Calculated properties

* the fcc Ir(111) / 6.9 H atoms per nm² / fcc Ir(111) junction, listed from the bottom up, close-packed rows parallel, the two leads aligned: DFT-r2SCAN (remark: an idealized interface) Bader charge transfer per unit area, H (positive when the H donates electrons) -0.7 e/nm²